First-principles data

Compound  Symmetry  System  Functional  Refractive index at 1000 nm, if that lies below the direct gap  Birefringence at 1000 nm, if that lies below the direct gap
CuGaTeS  No. 9  gap: own, wavelength: 1000, thickness: 500  r2SCAN with independent particles and HSEsol's gap, at 1000 nm  3.034  0.013